DFT results

[r2SCAN+rVV10] amorphous HfO2 with 6.7 OH per nm², after replacing 3.3 OH per nm² by Cl, 1.20 nm² cell (remark: a rebuilt layer, which a real surface needn't reach; one patch of a glass that a learned potential made): avg. Bader partial charge prior to modification, surface Hf binding 1 added Cl = 2.71 e, post-modification mean Bader charge of surface Hf bound to 1 added Cl = 2.68 e, pre-modification average Hf–O back-bond distance (bonds that remain unbroken) at surface Hf sites that bind 1 added Cl = 2.148 Å, final mean length of surviving Hf–O back bonds at surface Hf coordinated by 1 added Cl = 2.164 Å
[r2SCAN+rVV10] copper (110) surface, bare before adsorption, with 16.7 × 10¹⁴ O atoms/cm² adsorbed, periodic surface cell, 0.72 nm² in area (remark: a rebuilt layer, which a real surface needn't reach; r2SCAN+rVV10's magnetism here may be an artefact): initial mean Bader charge on lifted surface Cu with 2 bonds to added O = -0.01 e, post-modification mean Bader charge, lifted surface Cu bonded to 2 added O = 0.68 e, pre-modification mean bond distance of intact back bonds to Cu for lifted surface Cu coordinated by 2 added O = 2.478 Å, average length of the intact Cu–Cu back bonds after surface modification, for a lifted surface Cu bonded to 2 added O = 2.769 Å
[r2SCAN+rVV10] hydroxylated bixbyite In2O3(111) surface bearing 3.4 bridging OH/nm², after 0.6 OH/nm² were substituted by Br, periodic surface cell, 1.78 nm² in area: avg. Bader partial charge prior to modification, surface In binding 1 added Br = 1.97 e, post-modification mean Bader charge of surface In bound to 1 added Br = 1.91 e, pre-modification average In–O back-bond distance (bonds that remain unbroken) at surface In sites that bind 1 added Br = 2.204 Å, final mean length of surviving In–O back bonds at surface In coordinated by 1 added Br = 2.187 Å
[r2SCAN+rVV10] initially bare Al(100), after adsorbing 18.9 F per nm², 1.27 nm² cell (remark: a rebuilt layer, which a real surface needn't reach): avg. Bader partial charge prior to modification, surface Al binding 1 added F = 0.00 e, average initial length of the Al–Al back bonds left unbroken by the modification, for surface Al atoms that bond to 1 added F = 2.842 Å, post-modification average Al–Al back-bond distance (unbroken bonds) at surface Al sites with 1 added F = 2.803 Å
[r2SCAN+rVV10] initially bare monoclinic ZrO2 (-111) surface at a HCl coverage of 1.5 nm⁻², periodic surface cell, 1.33 nm² in area: avg. Bader partial charge prior to modification, surface Zr binding 1 added Cl = 2.65 e, post-modification mean Bader charge of surface Zr bound to 1 added Cl = 2.65 e, pre-modification average Zr–O back-bond distance (bonds that remain unbroken) at surface Zr sites that bind 1 added Cl = 2.115 Å, final mean length of surviving Zr–O back bonds at surface Zr coordinated by 1 added Cl = 2.166 Å
[r2SCAN+rVV10] initially bare Si(100), with buckled dimers (p(2×2)), after adsorbing 13.5 Cl per nm², 1.18 nm² cell (remark: a rebuilt layer, which a real surface needn't reach): avg. Bader partial charge prior to modification, surface Si binding 1 added Cl = 0.17 e, post-modification mean Bader charge of surface Si bound to 1 added Cl = 0.66 e, average initial length of the Si–Si back bonds left unbroken by the modification, for surface Si atoms that bond to 1 added Cl = 2.375 Å, post-modification average Si–Si back-bond distance (unbroken bonds) at surface Si sites with 1 added Cl = 2.362 Å
[r2SCAN+rVV10] rearranged OH-terminated amorphous InGaZnO4 with 6.9 OH/nm² replaced by Cl, periodic surface cell, 1.16 nm² in area (remark: a rebuilt layer, which a real surface needn't reach; one patch of a glass that a learned potential made): avg. Bader partial charge prior to modification, surface In binding 3 added Cl = 1.98 e, post-modification mean Bader charge of surface In bound to 3 added Cl = 1.84 e, pre-modification average In–O back-bond distance (bonds that remain unbroken) at surface In sites that bind 3 added Cl = 2.211 Å, final mean length of surviving In–O back bonds at surface In coordinated by 3 added Cl = 2.198 Å
[r2SCAN+rVV10] rearranged OH-terminated amorphous Al2O3 with 0.9 OH/nm² replaced by Cl, periodic surface cell, 1.11 nm² in area (remark: one patch of a glass that a learned potential made): avg. Bader partial charge prior to modification, surface Al binding 1 added Cl = 2.57 e, post-modification mean Bader charge of surface Al bound to 1 added Cl = 2.55 e, pre-modification average Al–O back-bond distance (bonds that remain unbroken) at surface Al sites that bind 1 added Cl = 1.824 Å, final mean length of surviving Al–O back bonds at surface Al coordinated by 1 added Cl = 1.808 Å